Computed values

Crystal & Space group & Theory & Result \\
\hline
lead cadmium molybdenum oxide (PbCdMo$_2$O$_8$) & I$\bar{4}$ & r2SCANh & net spin moment 0.00 Bohr magnetons per atom \\
intermetallic VMn$_3$Rh$_4$ & Im$\bar{3}$m & r²SCAN & net spin moment 1.77 Bohr magnetons per atom \\
thallium indium arsenide (Tl$_3$InAs$_2$) & Ibam & HSE06 & computed electronic band gap 0.00 eV \\
sodium indium fluoride (NaInF$_4$) & I4$_1$/amd & r²SCAN & net spin moment 0.00 Bohr magnetons per atom \\